* Sn2Mo2S7Te in Cm, #8: r2SCAN lattice parameter a 12.88 Å, lattice constant b 6.991 Å, unit cell dimension c 7.527 Å
* MgLa2FeO6 in R-3, #148, neutral oxygen interstitial (O(i)), 40-atom host supercell: r2SCAN DOS within ~0.4 eV of EF 0.115 states/eV per atom, spin polarization near the Fermi level 58.64 %, M_tot per cell 16 μ_B, maximum atom-resolved spin moment 3.263 μ_B
* TaRu3(0001) surface in R-3m, #166, 15.4 Å thick layer: r2SCAN DOS within ~0.2 eV of EF 0.955 states/eV per atom
* CrAs2 in Pnn2, #34, neutral copper interstitial (Cu(i)), 36-atom host supercell: HSE06 (remark: doubtful) M_tot per cell 0.500 μ_B, maximum atom-resolved spin moment 2.866 μ_B
* Ge7Si in Pm, neutral Ge interstitial, 64-atom cell: r2SCAN (remark: doubtful: the moment doesn't fit the electron count, so bands are partly filled on this k-mesh) calculated energy gap between occupied and unoccupied states 0.000 eV
* Ba4In2O in I41/amd, Si substituting for In, 1 in 8: r2SCAN substitution energy E_sub 0.64 eV
* TaMoS4 in R3m, #160, iron incorporated on the tantalum sublattice (Fe(Ta)), sublattice concentration 1/4: LDA DOS within ~0.4 eV of EF 0.180 states/eV per atom
* PbCdSn2Te4 in Imma, #74: HSE06 (remark: doubtful) DOS within ~0.4 eV of EF 0.089 states/eV per atom
* ScPdSi in P31m, #157, yttrium incorporated on the scandium sublattice (Y(Sc)), sublattice concentration 1/9: r2SCAN+SOC DOS within ~0.4 eV of EF 0.492 states/eV per atom
* Nb5W2 in I4/mmm, #139: HISS DOS within ~0.2 eV of EF 0.801 states/eV per atom
* ZrSiO4 in I41/amd, Pd substituting for Si, 1 in 6: r2SCAN lattice parameter a 6.636 Å, unit cell dimension c 6.142 Å, avg. dopant–NN distance (4 neighbors) 1.868 Å, volumetric strain based on volume per atom 2.811 %
* Ir2B3 in P63/mmc, (10-10) surface, 5.4 Å film: HSE12 (remark: doubtful: it includes the strain energy of another functional's geometry) E_surf 1.61 J m⁻²
* TlFeBr3(001) surface in Pnma, #62, 15.1 Å thick layer: r2SCAN electron affinity χ 3.86 eV
* Cs3Te2Se2 in P-1, (110) surface, 13.1 Å film: PBEsol DOS within ~0.2 eV of EF 0.277 states/eV per atom
* Zn3AsBr2I in Pm, #6, tellurium incorporated on the iodine sublattice (Te(I)), sublattice concentration 1/4: PBEsol+D3 calculated widest DOS gap near the Fermi level EF 1.223 eV, calculated energy gap between occupied and unoccupied states 0.000 eV
* Mg4LaZn8 in C2/m, #12, cadmium incorporated on the magnesium sublattice (Cd(Mg)), sublattice concentration 1/8: PBEsol substitution energy E_sub -0.01 eV
* LaNi2Si2 in P4/nmm, #129: r2SCAN+rVV10 DOS within ~0.4 eV of EF 0.598 states/eV per atom
* TiAlBr2Cl4 in P-1, #2: PBEsol (remark: doubtful: the cells may differ in a second way, such as a distortion that only some of them made, so their differences needn't come from the stated change) energy relative to the composition-weighted average of TiAlBr6 and TiAlCl6 in their R-3 forms 9.608 meV/atom
* La6Co2N(010) surface in C2/m, #12, 7.7 Å thick layer: HSE06 work function 2.31 eV
* WIr5Al4(110) surface in P4/mmm, #123, 4.1 Å thick layer: HSE06 (remark: doubtful: it includes the strain energy of another functional's geometry) E_surf 2.73 J m⁻²
* RhCo2Al3(110) surface in P4/mmm, #123, 8.2 Å thick layer: BEEF-vdW net magnetization 0.07 μB/atom
* Sr4ZnIn3(110) surface in P4/mmm, #123, 13.9 Å thick layer: SOGGA calculated bandgap energy 0.00 eV
* Sc4AlInSe2 in P2/m, #10: LDA DOS within ~0.4 eV of EF 0.483 states/eV per atom
* CaLa2InO in P2/m, #10, lead incorporated on the indium sublattice (Pb(In)), sublattice concentration 1/6: PBEsol DOS within ~0.4 eV of EF 0.597 states/eV per atom